First-principles data

r²SCAN + spin-orbit coupling gives holes in the valence band of rock-salt CdSe (remark: The undoped crystal's own electrons and holes change the coefficient by 10 μV/K or more up to 10²⁰ per cm³ at 300 K, up to 10²¹ at 600 K and up to 10²¹ at 900 K, and the second set's often at heavier doping and lower temperature too. Those values hang on the overlap, and on giving electrons and holes the same relaxation time. r2SCAN can close a real gap. HSE06 gives these bands a gap of 0.27 eV) a Seebeck coefficient at 600 K (doping 1e+18 per cm³) of 23 μV/K, a Seebeck coefficient at 600 K (doping 1e+19 per cm³) of 33 μV/K, a Seebeck coefficient at 600 K (doping 1e+20 per cm³) of 116 μV/K and a Seebeck coefficient at 600 K (doping 1e+21 per cm³) of 176 μV/K. r²SCAN+rVV10 predicts that Sn<sub>5</sub>Te<sub>6</sub> (space group R-3m, #166) has a theoretical band gap of 0.00 eV. r²SCAN + spin-orbit coupling gives n-type carriers in ZnCN<sub>2</sub> (space group R-3m, #166) a Seebeck coefficient at 600 K (doping 1e+18 per cm³) of -631 μV/K, a Seebeck coefficient at 600 K (doping 1e+19 per cm³) of -434 μV/K, a Seebeck coefficient at 600 K (doping 1e+20 per cm³) of -241 μV/K and a Seebeck coefficient at 600 K (doping 1e+21 per cm³) of -85 μV/K. r²SCAN+rVV10 and r²SCAN predicts that In<sub>2</sub>Se<sub>2</sub>S (space group I4<sub>1</sub>md, #109) has a largest shear thickness coupling k2 of 2.3 %, a largest clamped film e31f of 0.19 C/m² and a largest harvesting figure of 0.5 GPa. r²SCAN gives CsNO<sub>2</sub> (space group P3<sub>1</sub>21, #152) a highest mode slope of 5.7 cm-1/GPa, a highest mode Gruneisen parameter of 0.08, a least Gruneisen parameter of modes from 50 cm-1 of 0.06 and a bulk modulus of 19 GPa. r²SCAN+U and HSE06 gives CeBr<sub>3</sub> (space group P6<sub>3</sub>/m, #176) a strongest infrared line of 108 cm-1, a strongest infrared line's intensity of 269 km/mol, a total infrared intensity of 591 km/mol and a highest polar longitudinal frequency of 191 cm-1. r²SCAN+U predicts that Tl<sub>3</sub>Co(NO<sub>2</sub>)<sub>6</sub> (space group Fm-3, #202) has a mean on site force constant (Tl) of 24 N/m, a mean on site force constant (Co) of 489 N/m, a mean on site force constant (N) of 754 N/m and a mean on site force constant (O) of 367 N/m. r²SCAN+rVV10 gives Te4O9 (space group R-3) (at 300 K) a cubic forces at classical thermal displacements percent of harmonic of 14, a four phonon percent of heat carrying phonons scattering of 8 and a tunnelling percent of conductivity of 12.